r2SCAN+D3(BJ) predicts that a two-dimensional structure of Mo3S3SeTe2 (#8) (1 layer) has an average electron effective mass of 0.52 mₑ.
r2SCAN+D3(BJ) gives a two-dimensional structure of MoWSSe3 (#11) (2 layers) (remark: doubtful) an average electron effective mass of 0.82 mₑ.
r2SCAN+D3(BJ)-ATM gives In2SrP2 (#166) an average electron effective mass of 0.10 mₑ.
LDA predicts that CsScCdCl6 (P312) has an average electron effective mass of 1.31 mₑ.
HSE06 gives Ba4SO3 (#215) an average electron effective mass of 0.41 mₑ.
HISS gives a sheet of TaOI2 (C2/m) (2 layers) an average electron effective mass of 0.58 mₑ.
r2SCAN+D3(BJ) gives a two-dimensional structure of Mg2SeI2 (#166) (1 layer) an average electron effective mass of 0.32 mₑ.
r²SCAN predicts that CaSr2BaO4 (#123) has an average electron effective mass of 0.53 mₑ.
HSE06 predicts that Hf3SnO8 (P2) has an average electron effective mass of 0.98 mₑ.
PBEsol predicts that Ag2SrBaSb2Se6 (#6) has an average electron effective mass of 0.24 mₑ.
r2SCAN+rVV10 predicts that a sheet of ZrSnSe4 (P21/m) (1 layer) has an average electron effective mass of 0.59 mₑ.
PBEsol gives InK4Br5 (#87) an average electron effective mass of 0.49 mₑ.
mTASK gives SrAsO3 (#12) (remark: doubtful) an average electron effective mass of 0.25 mₑ.
PBEsol+D3(BJ) gives Ga6In2Se7S (#8) an average electron effective mass of 0.12 mₑ.
r2SCAN+rVV10 gives LuYS3 (#63) an average electron effective mass of 0.56 mₑ.
LDA predicts that MoMgCaBaO6 (#216) has an average electron effective mass of 0.97 mₑ.